{"compound": "bare Co(0001)", "system": "W atom (in F4W; bonded to 4 F, and to Co of the surface) of the adsorbed product of the step WF5* → WF4* + F* (earlier: WF6 dissociates at its bond to F), coverage 1.19 per nm²", "method": "r²SCAN ΔSCF on r²SCAN+rVV10 geometries", "remark": "not checked against measurements; the product may have lower forms; less sure for a transition metal in a compound", "W 4f7/2 BE shift from W with 6 bonded F neighbors in WF6 vapor (WF of the adsorbate-free surface added) [eV]": -7.36, "W 4f7/2 binding-energy shift excluding final-state relaxation, with the pre-adsorption surface work function added (reference: W bonded to 6 F in gas-phase WF6) [eV]": -2.71, "final-state (FS) term of the W 4f7/2 CLS (ref. W bound to 6 F in WF6 gas, adsorbate-free surface WF added) [eV]": -4.65}
{"compound": "(101)-oriented α-cristobalite SiO2 with a single-silanol surface concentration of 4.9 × 10¹⁴ cm⁻²", "system": "W atom (in Cl2H2O2W; bonded to 2 O and 2 Cl, and to 2 O of the surface) of the adsorbed product of the step O-WCl3(OH)* + H2O → O-WCl2(OH)2* + HCl (earlier: WCl5 binds at O-H and loses Cl as HCl, then H2O replaces the grafted group's Cl with OH, releasing HCl), adsorbed at a surface density of 0.61 × 10¹⁴ per cm²", "method": "HSE06 ΔSCF on r²SCAN+rVV10 geometries", "remark": "not checked against measurements; the product may have lower forms; about the mean of a spin-split line; less sure for a transition metal in a compound", "W 4f7/2 BE shift from W with 6 bonded F neighbors in WF6 vapor [eV]": -5.04}